Computed values

RPBE//rev-vdW-DF2 run on SiH3Cl* → SiH3* + Cl* on O-precovered, Si-terminated tetragonal WSi2(112) (12.9 O/nm²), cell cross-section 1.24 nm^2 (remark: the surface itself rearranges; may include a further rebuilding of the surface) finished: E_TS − E(separately adsorbed products) = 2.08 eV, saddle-point energy with respect to the gaseous reactant = 2.10 eV